DFT results

According to mBEEF, trigonal InLaPt$_{2}$Al$_{2}$ (space group P-3m1) has an E$_{f}$ of -1.0 eV atom⁻¹.
At the MACE-MPA-0+D3(BJ) (machine-learned potential) level, CSbO3 (space group R-3m) shows an E$_{f}$ of -1.3 eV atom⁻¹.
According to AM05, rhombohedral C$_{5}$Sn$_{3}$ (space group R3m) has an E$_{f}$ of 1.4 eV atom⁻¹.
At the MS2 level, trigonal CGe$_{8}$Si$_{3}$ (space group P3m1) (remark: doubtful: it includes the strain energy of another functional's geometry) shows an E$_{f}$ of 0.3 eV atom⁻¹.